- Nb₂TaN₃ (space group Cm, #8), W incorporated on the Ta sublattice (WTa) (site 1 of 2), 16.7% W doping: WC calculated largest eigenvalue gap in the neighborhood of the Fermi level 0.478 eV, calculated E_LUMO − E_HOMO 0.000 eV